Calculated properties

According to DFT (PBEsol), a (10-10) slab of hexagonal nickel monosulfide (8.8 Å film) has a surface energy of 0.64 J/m2.

At the r2SCAN meta-GGA level, a (0 0 1) slab of sodium tetrathioantimonate (I-43m, no. 217) (10.7 Å film) shows a surface energy of 0.28 J/m2.

At the DFT (PBEsol) level, the (11-20) surface of TiMoN2 (P-6m2) (4.3 Å film) shows a surface energy of 2.99 J/m2.

At the PET-OMAD-S (machine-learned potential) level, the (100) surface of HfMoN2 (Pnnm) (10.1 Å film) shows a surface energy of 2.08 J/m2.

According to MACE-MPA-0 (machine-learned potential), a (1 1 0) slab of Heusler MnNi₂Sb (Fm-3m, no. 225) (4.2 Å film) has a surface energy of 0.87 J/m2.

At the DFT (PBEsol) level, the (010) surface of NbW2SiGe5 (Cm) (7.0 Å film) shows a surface energy of 2.01 J/m2.

According to DFT (PBEsol), a (1 1 0) slab of TaVRu₂ (P4/mmm, no. 123) (8.3 Å film) has a surface energy of 2.92 J/m2.

According to DFT (PBEsol), a (1 0 0) slab of TiCrO₄ (Pmn2₁, no. 31) (5.8 Å film) has a surface energy of 1.06 J/m2.

According to DFT (PBEsol), a (11-20) slab of CdZnNCl (R3m, no. 160) (5.2 Å film) has a surface energy of 0.49 J/m2.

At the WC level, a (10-10) slab of wurtzite gallium(III) phosphide (P6₃mc, no. 186) (10.1 Å film) (remark: doubtful: it includes the strain energy of another functional's geometry) shows a surface energy of 0.74 J/m2. Experimentally, GaP (zinc-blende, F-43m) has a surface energy of 1.9 J/m² ((110) face).

According to PBE+D3(BJ), a (11-20) slab of Li₅Al₄ (P-3m1, no. 164) (4.5 Å film) (remark: doubtful: it includes the strain energy of another functional's geometry) has a surface energy of 0.98 J/m2.

According to DFT (PBEsol), a (11-20) slab of Au₆Cu (R-3m, no. 166) (4.4 Å film) (remark: doubtful: it includes the strain energy of another functional's geometry) has a surface energy of 1.61 J/m2.

At the MACE-MPA-0 (machine-learned potential) level, a (11-20) slab of Al₂AsBi (P3m1, no. 156) (12.8 Å film) shows a surface energy of 0.28 J/m2.

According to DFT (PBEsol), the (001) surface of Ni3Sn2Sb2 (C2/m) (15.3 Å film) has a surface energy of 0.87 J/m2.

According to PET-MAD-S 1.6 (machine-learned potential), a (0 1 0) slab of Si₄CGe₃ (Cm, no. 8) (9.2 Å film) has a surface energy of 1.04 J/m2.

According to DFT (PBEsol), a (1 0 0) slab of tetragonal rutile vanadium(IV) oxide (11.4 Å film) (remark: doubtful) has a surface energy of 0.66 J/m2.